First-principles data

We ran r2SCAN on GaSb in F-43m (under a constant hydrostatic tension of 2 GPa, in shear on (111) along [11-2], other stresses relaxed, stress and strain counted from the hydrostatic state) and found that its strain enthalpy (at 21% shear strain) is 91.4 meV/atom, its strain enthalpy (at 24.5% shear strain) is 118.7 meV/atom, its strain enthalpy (at 28% shear strain) is 147.3 meV/atom, its strain enthalpy (at 31.5% shear strain) is 176.4 meV/atom, its strain enthalpy (at 35% shear strain) is 205.9 meV/atom and its strain enthalpy (at 38.5% shear strain) is 235.7 meV/atom.

When an Os-for-Ni substitution (Os_Ni) in NiSi in Pnma is calculated with optB86b-vdW on r2SCAN geometries (remark: not checked against measurements), the solution energy (against bulk Os and bulk Ni) is 0.47 eV.

When an isolated Ta adatom at the A step of stepped Rh(111) (square microfacet) is calculated with transition-state theory on r2SCAN+rVV10 with PBEsol's prefactor (remark: this method missed its lab check on barriers; the adatom is metastable, as it's lower once it enters or rearranges the surface; the slab's magnetism may be an artefact), the rate per path of hopping on the terrace (25 °C) is 410000 s⁻¹, the rate per path of hopping on the terrace (100 °C) is 9.3e+06 s⁻¹, the rate per path of hopping on the terrace (250 °C) is 3.3e+08 s⁻¹ and the rate per path of hopping on the terrace (400 °C) is 2.4e+09 s⁻¹.

We ran HISS on oxygen-vacancy–sulfur complex near the amorphous SiO2/amorphous InGaZnO4 interface (model no. 2) (1.3 Å deep in a-InGaZnO4, measured from interface 2) (remark: one site in one model; the passivant doesn't stay bonded at the defect; includes a wider rearrangement of the stack; an unsure charge correction; its depth differs with its charge; the same calculation in HSE06 missed its lab check) and found that its transition level above valence band of amorphous InGaZnO4 (+6/+4) is 2.25 eV.

We ran PBEsol on rescaled r2SCAN geometries on an isolated 3.01 nm thick (0001) slab of Ti in P63/mmc (13-layer slab at 300 K, current in the [1-100] direction) (remark: not checked against measurements; functionals differ widely on its moments) and found that its ballistic conductance per width is 27.9 G₀/nm, its ballistic conductance per cross-sectional area is 0.727 ×10¹⁵ S/m², its ratio to the bulk's ballistic conductance per area is 1.15, its ratio to the bulk's conductivity (at the same constant relaxation time) is 0.975 and its share of the ballistic conductance in the majority spin channel is 50 %.

We ran optB86b-vdW on r2SCAN geometries on Cr migration by the interstitial mechanism in WN in Pm-3m and found that its magnetic moment of Cr (at the transition state) is 1.39 μB.

We ran HSE06 (partly with r2SCAN force constants) + T-matrix and Boltzmann transport on a Cr interstitial (Cr_i) in Ge (charge state +1, 5 unpaired electrons, free-carrier scattering neglected, defect concentration 1 × 10²⁰ cm⁻³) (remark: the same calculation in r2SCAN missed its lab check on dopants that give free carriers; leaves out scattering by the defect's spin or reorientation) and found that its mean phonon-defect scattering rate from the force-constant change alone (0.5 THz) is 0.011 ns⁻¹, its mean phonon-defect scattering rate from the force-constant change alone (1 THz) is 0.17 ns⁻¹, its mean phonon-defect scattering rate from the force-constant change alone (1.5 THz) is 1.1 ns⁻¹, its mean phonon-defect scattering rate from the force-constant change alone (2 THz) is 16 ns⁻¹, its mean phonon-defect scattering rate from the force-constant change alone (3 THz) is 17 ns⁻¹ and its mean phonon-defect scattering rate from the force-constant change alone (4 THz) is 32 ns⁻¹.

When Si2H6(ads) → SiH3SiH2(ads) + H(ads) on Si-terminated Mo3Si(110), N(CH3)2-precovered at 3.7 nm⁻² (A = 1.35 nm²) is calculated with optB88-vdW//rev-vdW-DF2 (remark: the same calculation in rev-vdW-DF2 missed its lab check on clean surfaces' barriers; the layer rearranges into a higher form than its reference, and a lower one may exist; an adsorbate has partly split; an adsorbed state may be short-lived; the saddle has no imaginary mode on a rigid slab; the search may have missed a lower arrangement of the layer), the activation barrier from the adsorbed reactant is 0.27 eV.

We ran HSE06-D3(BJ)//r2SCAN+rVV10 on the reaction Zr* + 4 F* + 4 Ga(NMe2)3(g) → Zr vacancy + Zr(NMe2)4(g) + 4 GaF(NMe2)2(g) at a top Zr atom (originally bonded to 6 F; already out on the surface, 6.4 Å from its lattice site) on fluorinated monoclinic ZrO2(-111) surface at a F coverage of 18.0 nm⁻² (reconstructed surface, 1.33 nm² cell) (remark: r2SCAN+rVV10 missed its lab check on which materials etch; the surface has many rebuilt forms, and lower ones may exist; the surface is metastable, as it has a lower form) and found that its overall reaction energy per atom removed is 4.36 eV.

We ran rev-vdW-DF2 on an ordered monolayer of the carboxylic acid C9H18O2 (R-COOH → RCOO* + ½ H2, R = octyl) on bare WC(0001), ending in W (coverage 3.9 molecules nm⁻², 2 per surface cell) (remark: this kind of calculation missed its lab check; such changes were mostly too negative; a carboxylate has bent over, and binds through its carbon too) and found that its change in work function on coating is -1.37 eV.

We ran HSE06 on a B interstitial (B_i) in AlInP2 in P-4m2 (remark: a charge may not be stable; a lower state may be missing; this method missed its lab check) and found that its transition level above valence band (-1/-2) is 2.26 eV and its transition level below conduction band (-1/-2) is 0.01 eV.

When AlCl2F(ads) on NiAl(100) with Al termination is calculated with rev-vdW-DF2, the zero-point energy change on adsorption is 0.01 eV, the net Bader charge on the adsorbate is -1.41 e, the work function change on adsorption (one adsorbate per 1.0 nm²) is 0.66 eV and the highest harmonic wavenumber of the adsorbate is 538 cm-1.

When Ru segregated at the Σ9 (221)[1-10] symmetric tilt grain boundary in fcc Ir (solute swapped for an Ir atom 2.4 Å from the plane of the boundary, one per 0.89 nm² of boundary area) is calculated with r2SCAN (remark: this method missed its lab check), the segregation energy from a substitutional site in bulk Ir (negative if bound) is 0.14 eV.

We ran PBEsol on HSE06 geometries on a Hf-for-Mg substitution (Hf_Mg) in MgO (charge 0, spin 1, about C2h symmetry, nucleus: Mg with 6 O at 2.07 to 2.11 Å, 3.05 Å from the atom with the most spin, mean of 2 alike) (remark: another electronic state than HSE06's; not a gapped ground state in this method) and found that its net spin on the atom (in its Voronoi cell) is 0.011 electrons.

When the band of the symmetric C-H stretch of CH3 bonded to Si (3 modes per cell) at the reacting site before the step O-SiMe3* + Al2Me6 → O-Al2Me5* + SiMe4 (earlier: SiMe3(NMe2) binds at O-H and loses NMe2 as HNMe2) on (101)-oriented alpha-cristobalite SiO2 with 4.9 Q3 Si-OH surface sites per nm² (simulation cell of 1.6 nm²) is calculated with r2SCAN+rVV10 (remark: such values missed their lab check in r2SCAN+rVV10), the harmonic wavenumber (intensity-weighted mean) is 3008 cm-1, the anharmonic wavenumber (Morse estimate) is 2882 cm-1 and the harmonic wavenumber with D in place of H is 2162 cm-1.

When a vacant S site (Va_S) in zinc blende SZn (net magnetization 0 μB (q = +2), 1 μB (q = +1)) is calculated with HSE06 + one-dimensional multiphonon theory (remark: one charge is never the lowest (negative U); from an extrapolated curve; other routes probably dominate; such values missed their lab check badly, and real capture can be far faster), the direct multiphonon capture cross-section at 300 K (hole capture at charge +1) is 5e-24 cm², the direct multiphonon capture cross-section at 450 K (hole capture at charge +1) is 8e-23 cm², the direct multiphonon capture coefficient at 300 K (hole capture at charge +1) is 5.7e-17 cm³/s and the activation energy of the capture cross-section near 300 K (hole capture at charge +1) is 0.20 eV.

We ran HSE06 on an Os-for-Al substitution (Os_Al) in AlN (charge -1, spin 1, about C3v symmetry, nucleus: N with 3 Al at 1.87 Å and 1 Os at 2.17 Å, 2.17 Å from the atom with the most spin) and found that its isotropic ¹⁴N hyperfine coupling a is -1.11 MHz, its axial ¹⁴N hyperfine coupling b (A∥ = a + 2b) is -0.47 MHz, its quadrupole coupling eQVzz/h of ¹⁴N is 1.94 MHz, its field-gradient asymmetry η is 0.00, its net spin on the atom (in its Voronoi cell) is 0.027 electrons and its net s spin on the atom (in its PAW sphere) is -0.001 electrons.

We ran HSE06 on r2SCAN geometries on an O atom (bonded to 2 In, 1 Ga and 1 Zn at 1.91 to 2.30 Å) in a-InGaZnO (In:Ga:Zn = 2:1:2) (sample 7, generated by quenching, no defect introduced) (remark: such values missed their lab check; a learned potential made the glass) and found that its quadrupole coupling C_Q of ¹⁷O is 2.97 MHz.

When the reaction Zr-O + H2S → Zr-SH + H-O of one molecule with one Zr-O bond in amorphous ZrO2 (at one 2.04 Å bond picked as typical, with the attacked Zr bonded to 6 O, and the leaving O to 3 Zr at angles of 106° and 142° to the bond, before the molecule comes) is calculated with r2SCAN+rVV10 (remark: a learned potential made the glass), the Bader charge of the attacked Zr is 2.65 e and the Bader charge of the leaving O is -1.31 e.

When the reaction Hf(N(CH3)2)Cp(NH)* → HfCp(NH)* + N(CH3)2* on Hf/N-terminated HfN(100) is calculated with r2SCAN+rVV10//rev-vdW-DF2 (remark: the same calculation in rev-vdW-DF2 missed its lab check), the activation barrier from the adsorbed reactant is 1.33 eV.

We ran RPBE on an isolated Ta adatom on strained Au(111) (in-plane ε_xx = ε_yy = −1.5%) (remark: not checked against measurements; a lower route may have been missed; a lower site may have been missed; the adatom is metastable, as it's lower once it enters or rearranges the surface) and found that its hopping diffusion barrier in the easiest direction is 0.054 eV and its barrier for exchange with a surface atom is 0.028 eV.

When the reaction Si2H6* → 2 SiH3* on Si-terminated NbSi2(10-12) precovered with 9.1 Cl per nm² (A = 1.53 nm²) is calculated with RPBE//rev-vdW-DF2 (remark: the layer has a lower arrangement that the search missed; the surface itself rearranges; counts from the reactant's rearranged layer; the top may be too high, as its layer is in a higher form than the reactant's; the search may have missed a lower arrangement of the layer; may include a further rebuilding of the surface; getting through the layer probably has a higher barrier; only an estimate, as no saddle converged; it binds differently on the clean surface; the clean surface's value is doubtful), the energy of the transition state less that on the clean surface, both relative to the gas is 2.59 eV.

We ran r2SCAN+rVV10 on Si(111)-(2×2) adatom/rest-atom model + 0.7 HF/nm² (adsorbed on the bare surface) (cell area 1.53 nm²) (remark: a rebuilt layer, which a real surface needn't reach; from a provisional projection) and found that its mean F-Si ICOHP (added F bonded to 1 Si) is -7.87 eV and its mean F-Si bond order ICOBI (added F bonded to 1 Si) is 0.64.

We ran r2SCAN ΔSCF on r2SCAN+rVV10 geometries on a Zr atom (bonded to 4 Cl, and to 3 O of the surface) of intact adsorbed ZrCl4 on anatase TiO2(001) hydroxylated to 4.7 terminal OH groups/nm² (coverage = 0.78/nm2) (remark: its lab check passed, but had no case like this; the real surface's full reconstruction is left out; its calibration, in a metal, may not carry over; less sure for a transition metal in a compound) and found that its core-level Zr 3d5/2 binding energy (from the vacuum level of the adsorbate-free surface, calibrated to one measured line) is 187.86 eV.

When a missing nitrogen atom with 2 added hydrogen atoms near the interface of Si3N4 with the polar faces of Al0.25Ga0.75N (1.2 Å deep in a-Si3N4 beyond interface no. 1 (metal-polar Al0.25Ga0.75N(0001))) is calculated with r2SCAN (remark: one site in one model; the glass itself may hold the carrier; the defect moves or rebonds away from this site; the same calculation in HSE06 missed its lab check), the transition level above valence band of Al0.25Ga0.75N (+3/+1) is 0.92 eV.

We ran HSE06 at r2SCAN's lattice on a C–Ga defect pair (C_O–Ga_In) in bixbyite In2O3 (charge +4, C1 symmetry, local vibrational mode: the 2nd highest of 3 found about its light atoms) (remark: its lab check passed, but had no case like this; the defect has a further local mode, which wasn't calculated) and found that its harmonic wavenumber is 1443 cm-1.

When Sn solute in Al3Ni2 in P-3m1 (Δμ_i ≤ 0 and vacancy E_f ≥ 0 as the only bounds on the rich limits, no limits from other compounds) is calculated with optB86b-vdW on r2SCAN geometries (remark: the same calculation in r2SCAN missed its lab check; this route is in doubt), the equilibrium activation energy of diffusion by Ni vacancies, from its most stable site (Ni-rich) is 6.61 eV, the equilibrium activation energy of diffusion by Al vacancies, from its most stable site (Ni-rich) is 2.45 eV, the equilibrium activation energy of diffusion by Ni vacancies, from its most stable site (Al-rich) is 2.49 eV and the equilibrium activation energy of diffusion by Al vacancies, from its most stable site (Al-rich) is 3.48 eV.

We ran r2SCAN on an O atom (bonded to 3 Ga; 2.93 Å from the defect) at an O vacancy (charge 0; the missing O was bonded to 3 Ga; nearest metals Ga at 1.5 Å, Ga at 2.0 Å, Ga at 2.1 Å, In at 3.5 Å and Ga at 3.7 Å) in amorphous indium gallium oxide with an atomic In:Ga ratio of 1:5 (remark: not checked against measurements; a learned potential made the glass; with the core hole its sign may differ) and found that its initial-state O 1s binding-energy shift (relative to its element's mean in the defect-free film) is 0.15 eV and its initial-state O 1s binding-energy shift (relative to the same atom without the defect) is 0.07 eV.

We ran PBEsol on the band of the skeletal bend at N bonded to two C and Hf (mixed with the skeletal bend at Hf bonded to three N and Si; 3 modes per cell) at the reacting site after the step Si-H* + Hf(NEtMe)4 → Si-Hf(NEtMe)3* + HNEtMe on H-terminated Si0.5Ge0.5(100)-(2×1) (one H per dimer atom) (simulation cell of 1.2 nm²) (remark: not checked against measurements; one random arrangement of the alloy; the product may have lower forms) and found that its infrared intensity (per cell, field normal to the surface) is 10 km/mol.

We ran RPBE//r2SCAN+rVV10 on the reaction PH3(g) → PH2* + H* (dissociative adsorption) at two bonded surface atoms (bare C and bare C) on otherwise H-passivated C(110) diamond surface (surface supercell of 1.07 nm²) (remark: not checked against measurements) and found that its adsorption energy before reaction (negative if bound) is 0.09 eV and its reaction energy (from the separated reactants to the product) is -1.47 eV.

We ran HISS + transition-state theory with a kT/h prefactor on an O vacancy near the interface of orthorhombic Hf0.5Zr0.5O2(100) on amorphous Al2O3 (0.8 Å into the orthorhombic Hf0.5Zr0.5O2 from interface 1, total charge +1, reaction: H in the O vacancy → the vacancy + H on a nearby anion) (remark: one path at one site in one model; a higher saddle may be missing; the products have a lower arrangement; not checked against measurements) and found that its log10 of the zero-point-corrected reverse rate per second (at 125 °C) is 5.9 and its log10 of the zero-point-corrected reverse rate per second (at 400 °C) is 9.0.

We ran PBEsol on Co in P63/mmc (under (10-10)[0001] shear, all other stress components relaxed) and found that its distance between the Co-Co neighbours that the load stretches most (at 10.5% shear strain) is 2.653 Å, its distance between the Co-Co neighbours that the load stretches most (at 10.9% shear strain) is 2.671 Å, its distance between the Co-Co neighbours that the load stretches most (at 11.4% shear strain) is 2.690 Å, its distance between the Co-Co neighbours that the load stretches most (at 12.2% shear strain) is 2.731 Å and its distance between the Co-Co neighbours that the load stretches most (at 14% shear strain) is 2.814 Å.